First-principles data

Within r²SCAN, Cu2InGaSe2Te2 [C2] is found to have a lattice constant a of 8.378 Å, a lattice constant b of 11.81 Å, a lattice constant c of 5.924 Å, a density of 5.798 g/cm³, a mean distance to the nearest neighbour of 2.499 Å and a β of the conventional cell of 134.9 °.
Ti₂WCu [#123] was studied in SCAN, where its density of states within about 0.2 eV of the Fermi level equals 0.923 states/eV per atom and its mean Fermi velocity equals 3.554 10⁵ m/s.